DFT results

tetragonal Mn5ZnGa2 (100) surface (I4/mmm), 9.4 Å film; HSE12; net magnetic moment μ 2.4 μB per atom